Crystal  Space group  Case  Theory  Remark  Result
BV  P2_1/m  -  revTPSS  -  electronic DOS in a window of about ±0.4 eV centered on the Fermi energy 0.323 states/eV per atom
As4Ga3In3Sb2  Pm  Se_As (site 4 of 4), 1 out of 8  DFT (r2SCAN)  -  calculated HOMO-LUMO gap 0.000 eV
AgS2Y(100) surface  P2/m  slab thickness = 6.5 Å  hybrid DFT (HSE06)  -  surface energy 0.3 J/m2
Co2Hf5Pt  Fmmm  Au_Pt, 1 out of 4  DFT (r2SCAN)  -  electronic DOS in a window of about ±0.4 eV centered on the Fermi energy 0.986 states/eV per atom
NiRh2Ru7  P3m1  Co_Ru (site 5 of 7), doped with 14.3% cobalt  DFT (r2SCAN)  -  electronic DOS in a window of about ±0.4 eV centered on the Fermi energy 0.977 states/eV per atom; spin polarization near the Fermi level -12.69 %; total spin magnetic moment of the cell 3.613 μB; largest on-site spin moment 2.012 μB
N5Zr4(001) surface  C2/m  slab thickness = 13.6 Å  DFT (r2SCAN)  -  calculated band gap E_g 0.0 eV
Pt3V  Pm-3m  Mg_Pt, doped with 16.7% magnesium  hybrid DFT (HSE06)  -  electronic DOS in a window of about ±0.4 eV centered on the Fermi energy 0.254 states/eV per atom; spin polarization near the Fermi level 60.60 %; total spin magnetic moment of the cell 4.244 μB; largest on-site spin moment 2.106 μB
O3PdSe  C2/m  free-standing 2D crystal, 1 ML  optB88-vdW  -  EA 4.7 eV
Al2As2GaSb(010) surface  Imm2  slab thickness = 12.4 Å  DFT (PBEsol)  -  surface energy 0.8 J/m2
ordered SnSe1.5Te0.5  Pmn2_1  free-standing 2D crystal, 1 ML  HSE12s  -  calculated band gap E_g 0.5 eV
RhPdBi4  P4/mmm  (101) surface, 3.9 Å film  hybrid DFT (HSE06)  -  calculated band gap E_g 0.0 eV
BC3Ca4Ru4  I4mm  -  PET-MAD-S 1.6 (machine-learned potential)  -  transverse sound velocity v_t of the polycrystalline aggregate 2.969 km s⁻¹; elastic-constant Debye temperature T_D 365.8 K
Al4Co5Nb  P4/mmm  -  MS1  -  electronic DOS in a window of about ±0.4 eV centered on the Fermi energy 0.374 states/eV per atom
VW3CN3  P3m1  -  PET-MAD-S 1.6 (machine-learned potential)  -  average volume per atom 10 Å³/atom
CrMo3C2N2  P3m1  (11-20) surface, 5.6 Å film  DFT (PBEsol)  -  surface energy 3.1 J/m2
IrMg4RhSn2  P-6m2  neutral Rh_Mg (next to 1 Ir, 4 Mg, 3 Rh and 3 Sn), 32-atom supercell, elemental reference states  r2SCAN+SOC  doubtful: it includes the strain energy of another functional's geometry  E_form 0.4 eV
Hf4InN3  P6_3/mmc  -  DFT (PBEsol)  -  electronic DOS in a window of about ±0.4 eV centered on the Fermi energy 0.242 states/eV per atom
Ni2AuAgSn4  C2/m  (010) surface, 10.2 Å film  hybrid DFT (HSE06)  -  E_vac − E_F 4.5 eV
AgMg3Rh  Cmcm  neutral V_Rh, 30-atom supercell, elemental reference states  optB88-vdW  doubtful: it includes the strain energy of another functional's geometry  E_form 1.2 eV
CdS4Se2Zn5  Pm  neutral S_Se (site 1 of 2), 24 atoms per supercell  hybrid DFT (HSE06)  -  calculated widest band gap in the vicinity of the Fermi level 2.672 eV; calculated HOMO-LUMO gap 2.672 eV
Co5Cu2  Immm  (100) surface, 4.9 Å film  DFT (r2SCAN)  -  surface energy 2.3 J/m2
CdHg2Te4Zn  P1  -  hybrid DFT (HSE06)  -  calculated widest band gap in the vicinity of the Fermi level 0.745 eV; calculated HOMO-LUMO gap 0.745 eV
AlGa2Ir2La2  Cm  -  DFT (r2SCAN)  -  calculated band gap E_g 0.0 eV
Al5CaNiPd  Imm2  neutral V_Ni, 32 atoms per supercell  hybrid DFT (HSE06)  -  electronic DOS in a window of about ±0.4 eV centered on the Fermi energy 0.288 states/eV per atom